ordered Hf₀.₂₅Zr₀.₇₅C (space group Pm-3m, no. 221), vanadium substituting for Zr, 1-in-12 replacement; DFT-r2SCAN; energy of substitution 2.0 eV
ordered Cs₀.₅K₀.₅Br, slab model of the (11-20) surface, ca. 7 Å thick; DFT-PBEsol; ionization energy 5.4 eV
calcium subnitride(11-20) (space group R-3m, no. 166), 5.3-Å-thick slab; DFT-PBEsol; surface energy σ 0.9 J m⁻²
Hf1 S6 Sn2 (space group R-3, no. 148); PET-OMat-S+D3(BJ) (machine-learned potential); frequency of the lowest Γ-point optical mode (negative values denote imaginary frequencies) 38.77 1/cm
Rh1 Ta1 Te4, free-standing 2D crystal; r²SCAN+rVV10 (remark: doubtful: it includes the strain energy of another functional's geometry); E_form -0.4 eV atom⁻¹
As3 Ga2 In1(1 0 0) (space group Imm2, no. 44), 6.1-Å-thick slab; DFT (LDA); ⟨d_NN⟩ 2.460 angstrom; film thickness measured between the outermost atomic centers 4.679 angstrom; min. internuclear distance 2.412 angstrom
Cu2Sb-type manganese aluminum germanide(1 0 0), 9.6-Å-thick slab; rVV10; net magnetization 0.7 μB per atom
MgHf2O5 (space group Cmcm), (001) surface, 15.7 Å film; DFT-PBEsol (remark: doubtful: it includes the strain energy of another functional's geometry); surface energy σ 1.8 J m⁻²
Bi1 Li1 Pd2(1 1 0) (space group P4/mmm, no. 123), 7.2-Å-thick slab; DFT-PBEsol; average DOS within approximately ±0.2 eV of the Fermi level 0.546 states/eV per atom
tetragonal CsHF2 (space group I4/mcm), neutral Cs vacancy, 32-atom cell, from the pure elements; DFT-PBEsol (remark: doubtful: it includes the strain energy of another functional's geometry); defect formation energy 6.5 eV
ordered Al₀.₇₅In₀.₂₅(1 0 0) (space group I4/mmm, no. 139), 6.3-Å-thick slab; DFT (LDA); computed electronic band gap 0.0 eV
Pt1 Se1 Te1(11-20) (space group P3m1, no. 156), 7.8-Å-thick slab; DFT-PBE (remark: doubtful: it includes the strain energy of another functional's geometry); surface energy σ 0.8 J m⁻²
V10B4PbSi (space group I422); DFT (LDA) (remark: doubtful: it includes the strain energy of another functional's geometry); alloy formation enthalpy from the I4/mcm parent compounds V₅B₂Si and V₅B₂Pb 21.65 meV atom⁻¹
Fe1 Li1 P1 (space group P4/nmm, no. 129), Mn_Fe center, 1-in-8 replacement; PET-OMat-S (machine-learned potential); energy of substitution 0.2 eV
Cd2SeTe (space group P3m1); Stillinger-Weber (force field); C44 22.52 GPa; ν (Hill average) 0.281; v_L (polycrystal) 3.701 km s⁻¹; transverse wave speed c_T in a polycrystalline solid 2.042 km s⁻¹; θ_D from elastic constants 216.3 K
Ga8 N7 P1 (space group Fm-3m, no. 225); MACE-MPA-0 (machine-learned potential) (remark: doubtful: the cell and its end members may not have kept one structure); alloy formation enthalpy from the Fm-3m parent compounds GaN and GaP 140.0 meV atom⁻¹
MoCoNi3Si7 (space group R3m), neutral Co interstitial, 36-atom cell, from the pure elements; DFT-PBEsol; defect formation energy -0.8 eV
As3 Ga1 In5 N3 (space group P31m, no. 157), Ge_In center (3-fold site), dopant: Ge, 20%; RPBE; average DOS within approximately ±0.4 eV of the Fermi level 0.186 states/eV per atom
C15 ZrCo2 (space group Fd-3m), Nb substituting for Zr, 12.5% Nb; DFT-r2SCAN; average DOS within approximately ±0.4 eV of the Fermi level 1.216 states/eV per atom
C5 Ge4 Pb1 (space group R3m, no. 160); r²SCAN+rVV10; conduction-band effective mass 0.34 m0
tetragonal chromium monoboride; revPBE; computed electronic band gap 0.0 eV; vs observed: CrB (orthorhombic, Bf type, Cmcm): band gap = 0 eV (metallic, no gap)
molybdenum mononitride(11-20) (space group P6₃/mmc, no. 194), 4.2-Å-thick slab; DFT-PBE (remark: doubtful); average DOS within approximately ±0.2 eV of the Fermi level 0.451 states/eV per atom
Al1 N3 Sc2(0 1 0) (space group C2/c, no. 15), 9.3-Å-thick slab; DFT-PBEsol; surface energy σ 2.7 J m⁻²
rock-salt TaC (space group Fm-3m), (001) surface, 8.9 Å film; PET-OMAD-S (machine-learned potential); surface energy σ 1.6 J m⁻²; vs observed: TaC (phase not stated): mean surface energy = 1.29 J/m² (1373 K)
S1 Sb2 Se1 Te1 (space group R3m, no. 160); DFT (LDA); computed minimum direct band gap 0.422 eV
ordered Ga₀.₂Al₀.₈N(1 0 0) (space group C2/m, no. 12), 8.4-Å-thick slab; DFT-PBE; workfunction 5.2 eV
SiGe (space group Imm2), neutral Ge vacancy, under -1% of biaxial strain in the (001) plane ({100} on the underlying tetragonal axes), 32-atom cell, Si-rich; DFT (LDA); defect formation energy 3.4 eV
Al2 As3 B1(11-20) (space group P3m1, no. 156), 3.8-Å-thick slab; HSE06@PBE; computed electronic band gap 2.3 eV
alpha-quartz BeF2 (space group P3121), B substituting for Be, 1 in 9; DFT-PBE; computed largest energy gap near the Fermi level 7.797 eV; computed E_gap (HOMO-LUMO) 0.000 eV
rock-salt MnO (space group Fm-3m), (001) surface, 17.4 Å film; DFT-PBEsol (remark: not the ground state); ⟨d_NN⟩ 2.156 angstrom; film thickness measured between the outermost atomic centers 15.24 angstrom; min. internuclear distance 2.131 angstrom
GaIn2NAs2 (space group I-4m2); SevenNet-l3i5 (machine-learned potential); average volume per atom 22 Å³/atom
MnFe2Ni3 (space group P2/m), (001) surface, 12.2 Å film; DFT-PBEsol; ⟨d_NN⟩ 2.432 angstrom; film thickness measured between the outermost atomic centers 10.25 angstrom; min. internuclear distance 2.414 angstrom